Simulation summary

[DD-r2SCAN] beta-Si₃N₄ in No. 176, pair made of a C substitutional on Si and a Mg substitutional on Si (C_Si–Mg_Si), in its lowest form at each charge (remark: not checked against measurements): relaxation volume in charge state 0 = 1.9 Å3, slope of the defect formation energy versus biaxial strain in the (001) plane (tensile positive) for charge state 0 = -237 meV/%, rate of change of the formation energy with uniaxial-stress tensile strain along [100], q = 0, lowest value over orientations = -201 meV/%, maximum ∂E_form/∂ε over orientations, uniaxial tension along [100] with lateral relaxation, charge state 0 = 75 meV/%